Computed values

1. SrF₂(111), reaction Sr* + 2 F* + Ga(NMe2)3(g) → Sr vacancy + SrF(NMe2)(g) + GaF(NMe2)2(g) at a top Sr atom (originally bonded to 7 F), periodic surface cell, 1.29 nm² in area: HSE06-D3(BJ)//r2SCAN+rVV10 (remark: r2SCAN+rVV10 missed its lab check on which materials etch) overall reaction energy per removed atom 7.60 eV
2. ZnF₂ (bulk) [P42/mnm], etch reaction ZnF2(s) + CF3COOH(g) → ZnF(CF3COO)(g) + HF(g): r2SCAN+rVV10 overall reaction energy per removed atom 2.72 eV
3. GaF3(01-12) at its fivefold site, reaction Ga* + 3 F* + en(g) → Ga vacancy + GaF3(en)(g) (en = ethylenediamine) at a top Ga atom (originally bonded to 5 F), 2.01 nm² cell: r2SCAN+rVV10 (remark: not checked against measurements) overall reaction energy per removed atom 2.59 eV
4. CdF2(111), reaction Cd* + 2 F* + 2 HI(g) → Cd vacancy + CdI2(g) + 2 HF(g) at a top Cd atom (originally bonded to 7 F), 1.50 nm² cell: HSE06-D3(BJ)//r2SCAN+rVV10 (remark: r2SCAN+rVV10 missed its lab check on which materials etch) overall reaction energy per removed atom 1.45 eV
5. MgF₂ (bulk) [P42/mnm], etch reaction MgF2(s) + Hdmae(g) → MgF(dmae)(g) + HF(g) (dmae = 2-dimethylaminoethoxide): RPBE//r2SCAN+rVV10 (remark: only r2SCAN+rVV10 has a lab check's verdict) overall reaction energy per removed atom 3.06 eV
6. ZrO₂ (bulk) [P21/c], etch reaction ZrO2(s) + 4 iPrOH(g) → Zr(OiPr)4(g) + 2 H2O(g): RPBE//r2SCAN+rVV10 (remark: only r2SCAN+rVV10 has a lab check's verdict; the last uptake includes an O atom's return to its site) overall reaction energy per removed atom 0.66 eV
7. non-crystalline AlF₃, reaction Al* + 3 F* + 2 NH3(g) → Al vacancy + AlF3(NH3)2(g) at a top Al atom (originally bonded to 5 F), periodic surface cell, 1.39 nm² in area: r2SCAN+rVV10 (remark: not checked against measurements; one site of one small amorphous model) overall reaction energy per removed atom 1.55 eV
8. SnF₄ (bulk) [I4/mmm], etch reaction SnF4(s) + 4 HNMe2(g) → Sn(NMe2)4(g) + 4 HF(g): rev-vdW-DF2//r2SCAN+rVV10 (remark: only r2SCAN+rVV10 has a lab check's verdict) overall reaction energy per removed atom 3.59 eV
9. β-ZrF₄(100) with one additional formula unit of ZrF₄, reaction Zr* + 4 F* + 3 Hdmae(g) → ZrF(dmae)3(g) + 3 HF(g) (dmae = 2-dimethylaminoethoxide) at the added Zr atom (originally bonded to 6 F), periodic surface cell, 1.54 nm² in area: ωB97M-V//r2SCAN+rVV10 (remark: r2SCAN+rVV10 missed its lab check on which materials etch) overall reaction energy per removed atom 1.97 eV
10. Ga₂O₃ (bulk) [C2/m], etch reaction 1/2 Ga2O3(s) + 3 HCl(g) + 2 N2H4(g) → GaCl3(N2H4)2(g) + 1.5 H2O(g): ωB97M-V//r2SCAN+rVV10 (remark: only r2SCAN+rVV10 has a lab check's verdict) overall reaction energy per removed atom -2.31 eV
11. fluorinated bixbyite In2O3(111), with 3.4 F per nm², reaction In* + 3 F* + Hdmae(g) → In vacancy + InF2(dmae)(g) + HF(g) (dmae = 2-dimethylaminoethoxide) at a top In atom (originally bonded to 3 O and 3 F), 1.78 nm² cell: rev-vdW-DF2//r2SCAN+rVV10 (remark: r2SCAN+rVV10 missed its lab check on which materials etch) overall reaction energy per removed atom 4.73 eV
12. InF₃(01-12), reaction In* + 3 F* + 2 Hdmae(g) → In vacancy + InF(dmae)2(g) + 2 HF(g) (dmae = 2-dimethylaminoethoxide) at a top In atom (originally bonded to 6 F), periodic surface cell, 1.17 nm² in area: HSE06-D3(BJ)//r2SCAN+rVV10 (remark: r2SCAN+rVV10 missed its lab check on which materials etch) overall reaction energy per removed atom 3.61 eV
13. CuCl (bulk) [F-43m], etch reaction CuCl(s) + 2 pyridine(g) → CuCl(py)2(g) (py = pyridine): RPBE//r2SCAN+rVV10 (remark: only r2SCAN+rVV10 has a lab check's verdict) overall reaction energy per removed atom -0.42 eV
14. FeCl₂(10-14), reaction Fe* + 2 Cl* + 2 CH4(g) → Fe vacancy + Fe(CH3)2(g) + 2 HCl(g) at a top Fe atom (originally bonded to 5 Cl), periodic surface cell, 1.50 nm² in area: rev-vdW-DF2//r2SCAN+rVV10 (remark: r2SCAN+rVV10 missed its lab check on which materials etch; includes a rearrangement of the surface; its electronic state is in doubt; the vacancy's form may be peculiar to r2SCAN+rVV10) overall reaction energy per removed atom 5.59 eV
15. HfF4(100) with one added HfF4 unit, reaction Hf* + 4 F* + 2 SiI4(g) → HfF2I2(g) + 2 SiFI3(g) at the added Hf atom (originally bonded to 6 F), 1.52 nm² cell: rev-vdW-DF2//r2SCAN+rVV10 (remark: r2SCAN+rVV10 missed its lab check on which materials etch) overall reaction energy per removed atom 1.11 eV
16. CuBr(110), reaction Cu* + Br* + NH3(g) → Cu vacancy + CuBr(NH3)(g) at a top Cu atom (originally bonded to 3 Br), periodic surface cell, 1.78 nm² in area: HSE06-D3(BJ)//r2SCAN+rVV10 (remark: not checked against measurements; the whole slab distorted, so it may not be the real surface) overall reaction energy per removed atom 1.33 eV
17. fluorinated (110)-oriented rutile SnO₂ with a surface fluorine concentration of 9.3 atoms nm⁻², reaction Sn* + 4 F* + 2 CH3CN(g) → Sn vacancy + SnF4(CH3CN)2(g) at a top Sn atom (originally bonded to 5 O and 1 F), periodic surface cell, 1.29 nm² in area: RPBE//r2SCAN+rVV10 (remark: not checked against measurements; sensitive to the slab's thickness) overall reaction energy per removed atom 2.02 eV
18. (111)-oriented β-PbF₂ surface, reaction Pb* + 2 F* + 2 Zn(C2H5)2(g) → Pb vacancy + Pb(C2H5)2(g) + 2 ZnF(C2H5)(g) at a top Pb atom (originally bonded to 7 F), periodic surface cell, 1.35 nm² in area: RPBE//r2SCAN+rVV10 (remark: r2SCAN+rVV10 missed its lab check on which materials etch; may include a rearrangement of the surface; the vacancy's form may be peculiar to r2SCAN+rVV10) overall reaction energy per removed atom 3.67 eV
19. (111) surface of nickel with one adatom, reaction Ni* + 2 HCOOH(g) → Ni(HCOO)2(g) + H2(g) at the added Ni atom (originally bonded to 3 Ni), periodic surface cell, 1.30 nm² in area: rev-vdW-DF2//r2SCAN+rVV10 (remark: not checked against measurements; another spin state is close in energy) overall reaction energy per removed atom 0.96 eV
20. LaCl₃ (bulk) [P63/m], etch reaction LaCl3(s) + 3 Hacnac(g) → La(acnac)3(g) + 3 HCl(g) (acnac = 4-iminopent-2-en-2-olate): ωB97M-V//r2SCAN+rVV10 (remark: only r2SCAN+rVV10 has a lab check's verdict) overall reaction energy per removed atom 3.89 eV
21. MnCl₂ (bulk) [R-3m], etch reaction MnCl2(s) + 2 SMe2(g) → MnCl2(SMe2)2(g): RPBE//r2SCAN+rVV10 (remark: only r2SCAN+rVV10 has a lab check's verdict) overall reaction energy per removed atom -0.20 eV
22. α-PdCl2(110), reaction Pd* + 2 Cl* + 2 CH3OH(g) → Pd vacancy + Pd(OCH3)2(g) + 2 HCl(g) at a top Pd atom (originally bonded to 4 Cl), 1.55 nm² cell: rev-vdW-DF2//r2SCAN+rVV10 (remark: r2SCAN+rVV10 missed its lab check on which materials etch) overall reaction energy per removed atom 5.73 eV
23. LaF₃(0001), reaction La* + 3 F* + 2 Hacnac(g) → La vacancy + LaF(acnac)2(g) + 2 HF(g) (acnac = 4-iminopent-2-en-2-olate) at a top La atom (originally bonded to 9 F), periodic surface cell, 1.33 nm² in area: rev-vdW-DF2//r2SCAN+rVV10 (remark: r2SCAN+rVV10 missed its lab check on which materials etch) overall reaction energy per removed atom 5.61 eV
24. fluorinated α-Al₂O₃(0001) with 10.2 F/nm², reaction Al* + 3 F* + 2 CH3COOH(g) → Al vacancy + AlF(CH3COO)2(g) + 2 HF(g) at a top Al atom (originally bonded to 3 F and 3 O), after surface restructuring, in a cell of 1.37 nm²: RPBE//r2SCAN+rVV10 (remark: r2SCAN+rVV10 missed its lab check on which materials etch; the surface has many rebuilt forms, and lower ones may exist) overall reaction energy per removed atom 2.70 eV
25. bulk CaF2 [Fm-3m], etch reaction CaF2(s) + 2 HBr(g) → CaBr2(g) + 2 HF(g): ωB97M-V//r2SCAN+rVV10 (remark: only r2SCAN+rVV10 has a lab check's verdict) overall reaction energy per removed atom 3.85 eV
26. CuI (bulk) [F-43m], etch reaction CuI(s) + CH4(g) → Cu(CH3)(g) + HI(g): rev-vdW-DF2//r2SCAN+rVV10 (remark: only r2SCAN+rVV10 has a lab check's verdict) overall reaction energy per removed atom 3.94 eV
27. δ-ZnCl2(100), reaction Zn* + 2 Cl* + PEt3(g) → Zn vacancy + ZnCl2(PEt3)(g) at a top Zn atom (originally bonded to 4 Cl), 1.82 nm² cell: ωB97M-V//r2SCAN+rVV10 (remark: not checked against measurements) overall reaction energy per removed atom 1.36 eV
28. NiCl₂ (bulk) [R-3m], etch reaction NiCl2(s) + 2 Hacnac(g) → Ni(acnac)2(g) + 2 HCl(g) (acnac = 4-iminopent-2-en-2-olate): ωB97M-V//r2SCAN+rVV10 (remark: only r2SCAN+rVV10 has a lab check's verdict) overall reaction energy per removed atom 1.87 eV
29. ScF₃(100) surface at a six-coordinate site, reaction Sc* + 3 F* + 2 H(Me2amd)(g) → Sc vacancy + ScF(Me2amd)2(g) + 2 HF(g) (Me2amd = N,N'-dimethylacetamidinate) at a top Sc atom (originally bonded to 6 F), periodic surface cell, 1.62 nm² in area: r2SCAN+rVV10 (remark: this method missed its lab check on which materials etch; includes a rearrangement of the surface; the vacancy's form may be peculiar to r2SCAN+rVV10) overall reaction energy per removed atom 4.99 eV
30. YF₃(010) slab with one more YF₃ unit, reaction Y* + 3 F* + 2 SiCl4(g) → YFCl2(g) + 2 SiFCl3(g) at the added Y atom (originally bonded to 6 F), periodic surface cell, 1.66 nm² in area: ωB97M-V//r2SCAN+rVV10 (remark: r2SCAN+rVV10 missed its lab check on which materials etch) overall reaction energy per removed atom 2.41 eV
31. CuCl₂(001), reaction Cu* + 2 Cl* + iPrOH(g) → Cu vacancy + CuCl(OiPr)(g) + HCl(g) at a top Cu atom (originally bonded to 4 Cl), periodic surface cell, 1.67 nm² in area: r2SCAN+rVV10 (remark: this method missed its lab check on which materials etch; a lower magnetic state may exist) overall reaction energy per removed atom 4.04 eV
32. LiF(100), reaction Li* + F* + CF3COOH(g) → Li vacancy + Li(CF3COO)(g) + HF(g) at a top Li atom (originally bonded to 5 F), periodic surface cell, 1.18 nm² in area: HSE06-D3(BJ)//r2SCAN+rVV10 (remark: r2SCAN+rVV10 missed its lab check on which materials etch) overall reaction energy per removed atom 3.57 eV